First-principles data

hydroxylated m-HfO2(001) (7.6 μ-OH per nm²), band of the antisymmetric Hf-O stretch of OH bonded to two Hf (mixed with the symmetric Hf-O stretch of OH bonded to two Hf; Hf-O stretch of OH bonded to two Hf; 2 modes per cell) at the reacting site after the step O-H* + O-HfCl3* → (O)2HfCl2* + HCl (earlier: HfCl4 binds at O-H and loses Cl as HCl; one surface proton had also moved), cell area 1.1 nm² by rev-vdW-DF2 (remark: the product may have lower forms) -> average length of the stretching bonds 2.142 angstrom
wurtzite ZnO in No. 186, Ag_Zn-In_Zn pair, charge +1, spin 1/2, about C1 symmetry, nucleus: Zn with 4 O at 1.96 to 1.99 Å, 3.06 Å from the atom with the most spin by PBEsol on HSE06 geometries (remark: the isotropic part lacks core polarization) -> ⁶⁷Zn isotropic hyperfine interaction A_iso -4.92 MHz, ⁶⁷Zn anisotropic hyperfine constant b (A∥ = a + 2b) 1.17 MHz
2-atom manganese cluster supported on bare β-Mo2N(001), lowest-energy structure found, unreacted with the surface by DFT-PBEsol (remark: the same calculation in r2SCAN+rVV10 missed its lab check) -> cluster binding energy per atom vs. separated adatoms on the surface (positive = bound) 0.04 eV, energy to remove one atom from the cluster as an isolated adatom 0.08 eV, E_b/n relative to isolated gas-phase atoms (positive = bound) 3.40 eV
monoclinic ZrO2 in P21/c, N on O's site next to N on O's site, charge +2, spin 1, on the O site with 3 Zr at a mean 2.09 Å and the O site with 3 Zr at a mean 2.09 Å, about C1 symmetry, nucleus: O with 3 Zr at 2.07 to 2.12 Å, 2.67 Å from the atom with the most spin by DFT-HSE06 (remark: the ground state is unsure) -> site-projected net spin of p character (PAW sphere) 0.017 electrons
tetragonal RuO2 in No. 136, rutile-type lattice, shear plane (010), shear direction [001], with relaxation of all other stresses by DFT-r2SCAN (remark: run without spin, though a magnetic state lies lower at the highest stress; past the peak, where the crystal may have given way; past the first instability in r2SCAN) -> strain along the plane normal under 27.6% shear 5.7 %
Cu on In's site near the interface of amorphous HfO2 on amorphous In2O3, 3.2 Å into the amorphous In2O3 from interface 1 by TASK (remark: one site in one model; one charge is only metastable; the glass itself may hold the carrier; includes a wider rearrangement of the stack; involves a charge at which the stack's own anions bond to each other) -> (+4/+3) charge transition level above the VBM of amorphous In2O3 -0.70 eV, (+1/0) charge transition level above the VBM of amorphous In2O3 -0.52 eV
amorphous Ga-Zn oxide (Ga:Zn = 1:2), Ga atom (neighbours O at 1.81, 1.84 and 1.94 Å; H at 1.58 Å; nearest metal Ga at 2.85 Å; 1.58 Å from the defect) at an O vacancy holding one H (charge -1; as H on metal; the missing O was bonded to 2 Ga and 1 Zn; nearest metals Zn at 1.8 Å, Ga at 1.9 Å, Ga at 2.1 Å, Zn at 2.7 Å and Ga at 3.4 Å) by HSE06 on r2SCAN geometries (remark: such values missed their lab check; a learned potential made the glass; metals trap two of the electrons, and in HSE06 such forms are almost never as stable as charge +1) -> gallium-71 quadrupolar coupling C_Q 27.8 MHz, electric-field-gradient (EFG) asymmetry η 0.49
orthorhombic TiSi2 in No. 63, bound B–vacancy pair, with the vacancy on the Ti site,, B coordinated by 3 Si and 3 Ti, host Si displaced from the lattice sites by r2SCAN+rVV10 on rescaled r2SCAN geometries (remark: not checked against measurements) -> vacancy trapping energy of interstitial boron neglecting zero-point energy (positive when trapping is favorable) 0.84 eV, E_b(B–vacancy) for interstitial B (positive = bound, incl. r²SCAN ZPE) 0.88 eV
MoO2I2* → MoO2I* + I* on Mo(321) precovered with 5.4 Si/nm², surface cell area 1.11 nm² by harmonic transition-state theory on RPBE//rev-vdW-DF2 (remark: may be too fast, as any rise to the separated fragments isn't counted) -> log₁₀ of the surface reaction probability per collision from the gas phase at 300 °C 0.0
gas-phase electron-impact process SbCl3·py + e⁻ → SbCl2·py⁺ + Cl + 2 e⁻, py: pyridine by PBE0-D3(BJ)//ωB97X-D3(BJ) (remark: not checked against measurements) -> minimum energy thermochemically required for the reaction at 0 K 9.39 eV
OH coadsorbed with acac on Ir(211) (acac preadsorbed at 1.6 nm⁻²), 1.82 nm² cell, acac: acetylacetonate by rev-vdW-DF2 (remark: this method missed its lab check on clean surfaces; the layer has a lower arrangement that the search missed; the search may have missed a lower arrangement of the layer) -> reaction energy of formation from gaseous H2O and gaseous H2 -0.60 eV
ZB ZnO containing indium dopants on 12.5% of cation sites and compensating cation vacancies at a site fraction of 6.25%, stress-free, Zn39In6O48 SQS supercell, one configuration by HSE06 on r2SCAN+rVV10 geometries (remark: not checked against measurements) -> energy relative to the wurtzite phase 38.4 meV per formula unit